DFT results

According to PBE0-D3(BJ)//ωB97X-D3(BJ), the formation of the MoBr(CO)2⁺/Br⁻ ion pair in electron collisions with free MoBr2(CO)2 molecules (remark: not checked against measurements; a ground state's spin is unsure) has an Eth (thermochemical, 0 K) of 8.05 eV. According to DD-r2SCAN, the H interstitial complexed with a native O interstitial in ZrHfO4 in Pc (an ordered alloy, in its lowest form at each charge) (remark: not checked against measurements) has a relaxation volume in charge state +1 with the Fermi level at the valence band maximum of 7.9 Å3, a relaxation volume for q = +1, EF at the CBM of 10.0 Å3, a dE_f/dε_∥ ((001) biaxial strain, tension positive, charge state +1, EF = E_VBM) of -70 meV/% and a dE_f/dε (uniaxial stress ∥ [100], tensile ε > 0, q = +1, EF = E_VBM) of -51 meV/%. At the CCSD(T)//ωB97X-D3(BJ) level, the gas-phase ion-pair formation e⁻ + TeHPh → TeH⁻ + Ph⁺ + e⁻ (remark: not checked against measurements) shows an Eth (thermochemical, 0 K) of 8.91 eV. According to r2SCAN meta-GGA, heavily bromine-doped ZnO (P63mc, 6.25% of the oxygen replaced, 2.6×10²¹ dopant atoms/cm³) (periodic array of neutral dopants, at the undoped r2SCAN lattice, no spin-orbit coupling) (remark: not checked against measurements) has a M_rms·V_cell for dopant scattering of electrons (q = 0.60 Å⁻¹, states 1.05 eV from Ec) of 65 eV Å³. At the ωB97M-V//ωB97X-D3(BJ) level, gaseous InCl3(NCMe) (name: (acetonitrile)trichloroindium) shows a Cl 3p component of the MO emptied upon vertical ionization of 99 % and a root-mean-square (RMS) radius of the orbital from which the electron is removed in vertical ionization of 2.2 Å. At the ωB97X-D3(BJ) level, gaseous AlH2(OtBu)⁻ (doublet, anion of: (tert-butoxo)dihydridoaluminium) (remark: the ion is at best metastable) shows a net Hirshfeld charge on the Al atom of -0.06 e, a Hirshfeld partial charge of each terminal H ligand at the Al center of -0.24 e, a q_Hirshfeld(OtBu) of -0.46 e, a Hirshfeld atomic spin population of aluminum of 0.80, a lowest Hirshfeld atomic spin population of any monatomic H ligand on the central Al of 0.05 and a max. Hirshfeld spin on one terminal H atom at the central Al of 0.06. According to HSE06 hybrid DFT, an adatom of F on free-standing monolayer phosphorene (remark: such sites, shapes and spins missed their lab check) has a h_F above the outer atomic plane (q = 0) of 1.79 Å, a Bader (QTAIM) charge of the F atom, q = 0 of -0.82 e, a μ_spin, net, at charge -1 of 0.0 μ_B, a dNN(F–P), q = -1 of 1.69 Å, a h_F above the outer atomic plane (q = -1) of 2.00 Å and a Bader (QTAIM) charge of the F atom, q = -1 of -0.83 e. According to r2SCAN+rVV10, the reaction Hf(NEtMe)4 → Hf(NEtMe)3* + NEtMe* (Hf(NEtMe)4 = tetrakis(ethylmethylamido)hafnium) on bare amorphous Al2O3 (1.11 nm² cell) (remark: this method missed its lab check on barriers; an unconfirmed saddle; crowded by its periodic images; includes a rearrangement of the surface; one patch of a glass that a learned potential made) has an activation barrier from the adsorbed state of 1.25 eV. At the GGA-PBEsol level, a single Si adatom on the Ti(0001) surface (remark: the program warned about an electronic state) shows a nearest Ti neighbor distance in the transition-state geometry of the most favorable hop of 2.45 Å, a hTS of the easiest hop (zero at the clean surface's outermost atom) of 1.77 Å and an absolute Hirshfeld spin moment of the adatom at the saddle point of the easiest hop of 0.00 μ_B. According to HSE06 hybrid DFT, an O vacancy (charge +1; the missing O was bonded to 2 Ga and 2 Zn; nearest metals Ga at 1.6 Å, Zn at 1.9 Å, Zn at 2.4 Å, Ga at 2.4 Å and Zn at 3.5 Å) in amorphous InGaZnO4 (remark: not checked against measurements; a learned potential made the glass) has an energy relative to the average of the two neighboring charge states (positive if this form is never stable) of 1.37 eV. According to detailed balance with unit sticking on r2SCAN+rVV10//rev-vdW-DF2, Sc(MeCp)3 adsorbed on Al/Sc-terminated Al3Sc(111) (remark: the same calculation in rev-vdW-DF2 missed its lab check on binding energies) has a desorption rate constant at 200 °C, log10(k/s⁻¹) of 2.2, a desorption rate constant at 300 °C, log10(k/s⁻¹) of 5.1 and a desorption rate constant at 400 °C, log10(k/s⁻¹) of 7.1. According to r2SCAN+rVV10, hydroxylated β-Ga2O3(010), with 5.8 terminal OH and 5.8 bridging OH per nm², after adsorbing 0.7 HCl per nm² (1.37 nm² cell) has a no. of broken back bonds (whole cell) of 0.0. At the r2SCAN on HSE06 geometries level, a C substitutional on O in monoclinic ZrO2 in P2_1/c (charge +2, spin 1, on the O site with 3 Zr at a mean 2.09 Å, about C1 symmetry, nucleus: Zr with 6 O at 2.03 to 2.19 Å and 1 C at 2.40 Å, 2.4 Å from the atom with the most spin) (remark: this charge is never the stable one; the ground state is unsure; the isotropic part is numerically unsure by about 3 MHz; the isotropic part lacks core polarization; in a test radical the isotropic part was over 25% off the all-electron value) shows an a_iso(⁹¹Zr) of 5.86 MHz. According to DLPNO-CCSD(T)/CBS//B3LYP-D4 plus ωB97M-V/SMD solvation with no outer waters, the aqueous equilibrium [SiO(OH)3]⁻ + HF ⇌ [SiF(OH)4]⁻ (remark: not checked against measurements, and ωB97M-V/SMD's mean absolute error on binding constants is 8.1 log units) has a log_10 K (25 °C) of 9.0. At the RPBE level, diffusion of the interstitial Al along the Σ3 (112)[1-10] symmetric tilt grain boundary in rock-salt TiN (remark: not checked against measurements) shows a migration activation energy Ea,m parallel to [1-10] of 2.22 eV. At the RPBE on rescaled r2SCAN geometries (VASP) level, Au vacancy at an intrinsic stacking fault on the (111) plane of Au in Fm-3m (relative to its site in the bulk) (remark: not checked against measurements) shows a site energy at 1.2 Å from the fault center (hexagonal stacking) of 0.044 eV, a site energy at 3.6 Å from the fault center (cubic stacking) of 0.016 eV and a site energy at 6.0 Å from the fault center (cubic stacking) of 0.003 eV. According to HSE06 hybrid DFT, an O vacancy near the interface of a HfO2 and SiO2 bilayer on Si(001), HfO2 outermost (4.5 Å into the amorphous HfO2 from interface 2, the first interface of SiO2 with HfO2, at a site bonded to 3 Hf) (remark: one site in one model) has a total spin magnetization in charge state 0 of 0.00 μ_B and a closest Hf–Hf distance across the vacancy at charge 0 of 3.36 Å. At the CCSD(T)//ωB97X-D3(BJ) level, the gas-phase abstraction HfCl4 + CH3 → HfCl3 + CH3Cl (remark: the same calculation in ωB97M-V missed its lab check on transition metals' reaction enthalpies; strong spin-orbit coupling is left out) shows a H(products) − H(reactants) at 298 K of 154.9 kJ mol⁻¹. According to RPBE//rev-vdW-DF2, AlH3 adsorbed on Al/Ni-terminated NiAl(110) (remark: the same calculation in rev-vdW-DF2 missed its lab check on binding energies) has a harmonic Gibbs free energy of adsorption at 10 Pa and 200 °C of -0.39 eV, a harmonic Gibbs free energy of adsorption at 10 Pa and 300 °C of -0.14 eV and a harmonic Gibbs free energy of adsorption at 10 Pa and 400 °C of 0.10 eV. According to ωB97M-V//ωB97X-D3(BJ), gaseous TiMe (name: methyltitanium) has a Ti 4s component of the MO emptied upon vertical ionization of 75 %, a Ti 3d component of the MO emptied upon vertical ionization of 19 %, a proportion of the orbital vacated on vertical ionisation lying outside the occupied shells of the free atoms of 5 % and a root-mean-square (RMS) radius of the orbital from which the electron is removed in vertical ionization of 1.9 Å. According to r2SCAN ΔSCF on HSE06 geometries, an O atom (bonded to 1 Al at 1.74 Å, 1 Zn at 2.04 Å and 1 In at 2.12 Å; 2.7 Å from the defect's centre; 0.7 Å into the amorphous In3GaZn2O8 from the interface) at an O vacancy (charge +2; 2.8 Å into the amorphous In3GaZn2O8 from the interface) in a stack of amorphous In3GaZn2O8 capped with amorphous Al2O3 (remark: atoms' shifts narrowly missed their lab check; one small model of the interface; includes a wider rearrangement of the stack; atoms move off their sites) has an O 1s BE shift (reference: mean peak position inside the amorphous In3GaZn2O8, defect absent) of 0.23 eV. According to PBE0-D3(BJ), the gas-phase reaction CrO2I2 → CrO2I + I has an enthalpy of bond dissociation at 298 K of 169.2 kJ mol⁻¹ and a reaction entropy at 298 K and 1 bar of 147 J/(mol K). At the r2SCAN meta-GGA level, an O atom (bonded to 2 In and 1 Ga; 3.16 Å from the defect) at interstitial H (charge -1; as a hydroxyl; nearest metals Ga at 2.4 Å, In at 2.6 Å, In at 2.7 Å, Zn at 3.3 Å and In at 3.6 Å) in non-crystalline In–Ga–Zn oxide with [In]:[Ga]:[Zn] = 3:1:2 (remark: not checked against measurements; a learned potential made the glass; it may ionize in a larger cell; metals trap two of the electrons, and in HSE06 such forms are almost never as stable as charge +1; without the cell's charged background, about 0.2 eV higher per unit of positive charge; with the core hole its sign may differ) shows a ΔEB(O 1s, initial state) with respect to the pristine-film O average of 0.16 eV and an initial-state contribution to the O 1s binding energy shift, referenced to the same atom with no defect present of -0.05 eV. At the PBE0-D3(BJ)/SMD//B3LYP-D4 level, the reaction between Si(NH2)(OSiH3)3 and H3PO4 in aqueous solution giving Si(NH2)(OSiH3)2(OP(O)(OH)2) and SiH3(OH) (undissociated molecules at 1 mol/L in pure water, no explicit solvent) (remark: checked against only a few measurements) shows a ΔG of reaction (25 °C) of -4.2 kJ mol⁻¹. According to LAK on r2SCAN geometries, an In atom (bonded to 5 O; 3.68 Å from the defect) at an O vacancy (charge 0; the missing O was bonded to 1 In, 1 Ga and 1 Zn; nearest metals Ga at 1.6 Å, Zn at 1.6 Å, In at 2.0 Å, In at 3.5 Å and Ga at 3.6 Å) in non-crystalline In–Ga–Zn oxide with [In]:[Ga]:[Zn] = 2:1:2 (remark: such values missed their lab check, which had only other elements; a learned potential made the glass) has a ¹¹⁵In quadrupolar coupling constant C_Q of -160 MHz. According to r2SCAN with a full core hole, an O atom (neighbours Ga at 1.80 Å (which has 4 O), Zn at 1.92 Å (4 O), In at 2.08 Å (5 O)) in non-crystalline In–Ga–Zn oxide with [In]:[Ga]:[Zn] = 1:1:2 (defect-free, quenched sample 2, 1 eV broadening, energy scale calibrated to ZnO's measured peak) (remark: not checked against measurements; a learned potential made the glass) has an O K-edge XAS cross section at the maximum of the sole peak of 1.27 Mb. According to ωB97M-V//r2SCAN+rVV10, the etch step (*Ge)(*Si)SiF2 + HF(g) → (*Si)SiF3 + *GeH (HF breaking the Si-Ge back bond; once the site has reacted with 1 F2) on Si0.5Ge0.5(100)-(2×1), with one F on each dimer atom (at a site where one Si atom starts bonded to F at 1.59, F at 1.59, Si at 2.34, Ge at 2.38 Å, 1.22 nm² cell) (remark: not checked against measurements; one random arrangement of the alloy) has an adsorption energy of the reactant in the initial state, negative when bound of -0.51 eV and a reaction energy referenced to the separated reactants of -1.09 eV. According to r2SCAN + SOC + Boltzmann transport with a constant mean free path, GaCaGe in P6_3/mmc (r2SCAN structure) (remark: not checked against measurements) has an orbital magnetoresistance with the field perpendicular to the current (three-axis average, field × mean free path = 100 T nm) of 1.9 %, an orbital magnetoresistance with the field perpendicular to the current (three-axis average, field × mean free path = 1000 T nm) of 42 %, an orbital magnetoresistance with field parallel to current (average of three axes, B times mean free path = 100 T nm) of 0.37 % and an orbital magnetoresistance with field parallel to current (average of three axes, B times mean free path = 1000 T nm) of 10 %. At the r2SCAN-D4//ωB97X-D3(BJ) level, gaseous InMe3(thf) (name: trimethyl(tetrahydrofuran)indium) (remark: not checked against measurements) shows a vertical ionization potential of 8.00 eV and an ionization energy (adiabatic) of 7.00 eV. According to LC-ωPBE-D3(BJ)/SMD//B3LYP-D4 with no outer waters, the ligand substitution reaction [Al(H2O)6]³⁺ + NH2OH → [Al(NH2OH)(H2O)5]³⁺ + H2O in water (ligand, in any protonation state: hydroxylamine) (remark: the same calculation in ωB97M-V/SMD missed its lab check; the method's mean absolute error on like measurements is 8.8 log units) has a log10 of the association constant at 25 °C of 5.8. At the r2SCAN+rVV10//rev-vdW-DF2 level, CH3OH* → CH3O* + H* on the N-terminated ε-TaN(10-11) surface (remark: not checked against measurements) shows a reaction energy relative to isolated adsorbed species, without coadsorbate interactions of -1.89 eV. According to rev-vdW-DF2, the surface reaction (CH3)3CNH_ads → (CH3)3CN_ads + H_ads on tetragonal MoSi2(110) terminated by both Mo and Si atoms has a N–H distance in the transition state, breaking bond of 1.35 Å, a magnitude of the TS imaginary frequency with the slab atoms held fixed of 1073 cm⁻¹, a Bader charge on the adsorbate in the transition state (net) of -1.12 e and a change in forward activation energy on including zero-point energy of -0.18 eV.